{"formula": "Pa-Co-Al compound Pa2Co2Al", "sg": "P4/mbm", "xc": "r2SCAN meta-GGA", "ρ [g/cc]": 11.43, "energy above the lowest-energy combination of other phases [meV atom⁻¹]": -39, "cohesive energy (E_coh) [eV atom⁻¹]": 5.55, "density of states at the Fermi energy [per eV per atom]": 0.87}
{"formula": "ordered Mg0.5Cd0.5Se", "sg": "P-4m2", "case": "temperature: 300, mass of: Mg, mass: 112.4", "xc": "Boltzmann equation in r2SCAN+rVV10, with Mg's mass set to 112.4", "share of κ_lat due to interband phonon tunnelling at 300 K (r2SCAN, Boltzmann equation, mass substitution on one element) [%]": 0.78, "four-phonon scattering fraction for heat-carrying modes at 300 K from the Boltzmann transport equation with r2SCAN and an altered atomic mass for one element [%]": 27.9, "Λ_50 at 300 K (phonon BTE, r2SCAN, mass of one element changed) [nm]": 144.0, "lattice thermal conductivity along the a axis at 300 K from the Boltzmann transport equation in r2SCAN with the atomic mass of one element changed [W m-1 K-1]": 8.39, "κ_L along b at 300 K (r2SCAN, phonon BTE, modified mass for one element) [W m-1 K-1]": 8.39, "lattice thermal conductivity along the c axis at 300 K (BTE, r2SCAN, one element's mass modified) [W m-1 K-1]": 8.06}
{"formula": "Li-Cu-Zn compound Li3Cu2Zn4", "sg": "P-3m1", "xc": "r2SCAN meta-GGA", "ΔH_f [eV atom⁻¹]": -0.17}
{"formula": "CdZnSe2", "sg": "P-4m2", "xc": "r2SCAN meta-GGA", "electron Fröhlich coupling constant α": 0.392, "Fröhlich polaron binding energy for electrons [meV]": 10.7, "effective mass of the large electron polaron [mₑ]": 0.116, "dimensionless Fröhlich parameter α (holes)": 0.86, "large hole polaron binding energy [meV]": 23.6, "Fröhlich polaron mass for holes [mₑ]": 0.647}
{"formula": "Ga2SrSb2O7", "sg": "R32", "case": "(0001) slab", "xc": "r2SCAN meta-GGA", "valence band maximum below the vacuum level [eV]": 5.98}
{"formula": "Ba2ZnTeO6", "sg": "Fm-3m", "case": "(311) surface", "xc": "r2SCAN meta-GGA", "surface energy γ [J/m^2]": 1.18}
{"formula": "lithium strontium antimonide (LiSrSb)", "sg": "Pnma", "xc": "perturbation theory (r2SCAN)", "high-frequency dielectric constant used as input to AMSET": 8.5}
{"formula": "magnesium manganese fluoride (Mg2MnF6)", "sg": "P4_2/mnm", "case": "temperature: 300", "xc": "Boltzmann equation in r2SCAN", "remark": "without scattering by spins", "orientationally averaged κ_lat at 300 K from r2SCAN [W m-1 K-1]": 8.79, "lowest principal lattice thermal conductivity at 300 K from the phonon Boltzmann equation with r2SCAN force constants [W m-1 K-1]": 8.24, "ratio of κ_L in the most conductive direction to that in the least conductive at 300 K (Boltzmann transport, r²SCAN)": 1.20}
{"formula": "alumotantite (TaAlO4)", "case": "(110) slab", "xc": "r2SCAN meta-GGA", "surface energy γ [J/m^2]": 1.40}
{"formula": "β-WSnO4", "xc": "r2SCAN meta-GGA", "calculated energy band gap [eV]": 3.98, "observed": "optical gap 2.91 eV (β, powder, microcubes)"}
{"formula": "Zr2CuSb3", "sg": "P21/m", "xc": "r2SCAN+rVV10", "ρ [g/cc]": 7.60, "energy above the lowest-energy combination of other phases [meV atom⁻¹]": 76, "cohesive energy (E_coh) [eV atom⁻¹]": 4.62, "density of states at the Fermi energy [per eV per atom]": 0.36}
{"formula": "Al3S4", "sg": "Fd-3m", "xc": "r2SCAN meta-GGA", "incompressibility [GPa]": 91}
{"formula": "silver cadmium aluminum sulfide (AgCd2AlS4)", "sg": "I-4", "xc": "strained cells' levels (r2SCAN, without spin-orbit coupling)", "deformation potential constant E_1 for electrons [eV]": 4.5}
{"formula": "NbO(PO4)", "sg": "Cc", "case": "(22-1) surface", "xc": "r2SCAN meta-GGA", "remark": "may be polar", "surface energy γ [J/m^2]": 1.21}
{"formula": "titanium tantalum aluminum carbide (Ti2TaAlC2)", "sg": "P6_3/mmc", "xc": "r2SCAN meta-GGA", "ΔH_f [eV atom⁻¹]": -0.84}
{"formula": "MgNi2Sn2", "sg": "P-3m1", "case": "(01-12) surface, no spin", "xc": "r2SCAN meta-GGA", "work function Φ [eV]": 4.40}